Simulation summary

We ran DFT-r2SCAN on MgZnS2 (space group R3m) (-4.5% biaxial strain in the (0001) plane, other dimensions held) and found that its strain-induced change in total energy is 47.82 meV atom⁻¹ and its avg. in-plane stress (+ = tension) is -8.712 GPa.
We ran LAK on AlGe2Sb (space group No. 122) ((001) biaxial strain, ε_∥ = +1.6%, ε_⊥ = 0) and found that its strain-induced change in total energy is 5.434 meV atom⁻¹ and its avg. in-plane stress (+ = tension) is 1.887 GPa.
When InAlSb2 (space group P-4m2) (+0.8% biaxial strain in the (001) plane) is calculated with PET-MAD-S 1.6+D3(BJ) (machine-learned potential), the strain-induced change in total energy is 0.816 meV atom⁻¹ and the avg. in-plane stress (+ = tension) is 0.518 GPa.
We ran PET-OMat-S+D3(BJ) (machine-learned potential) on ordered In2Se2.5S0.5 (space group No. 8) (uniaxial strain ε = -1.2% along [010]) and found that its strain-induced change in total energy is 0.970 meV atom⁻¹ and its uniaxial stress (+ tensile, − compressive) is -1.038 GPa.
When Ag2SiS3 (space group No. 9) (uniaxial strain ε = -2% along [010]) is calculated with DFT-PBEsol, the strain-induced change in total energy is 1.670 meV atom⁻¹ and the uniaxial stress (+ tensile, − compressive) is -1.271 GPa.
We ran DFT-PBEsol on WAlO4 (space group C2/m) (+1.5% shear strain between [100] and [010]) and found that its strain-induced change in total energy is 1.012 meV atom⁻¹ and its τ_shear is 2.182 GPa.
When litharge (PbO) (biaxial ε_∥ = -1.5%, (110) plane) is calculated with rVV10, the strain-induced change in total energy is 2.675 meV atom⁻¹ and the avg. in-plane stress (+ = tension) is -1.416 GPa.
When hexagonal GaP ((11-20) biaxial strain, ε_∥ = +3%, ε_⊥ = 0) is calculated with rMS-RPBEl (remark: doubtful: the cell may not be fully relaxed), the strain-induced change in total energy is 25.20 meV atom⁻¹ and the avg. in-plane stress (+ = tension) is 5.574 GPa.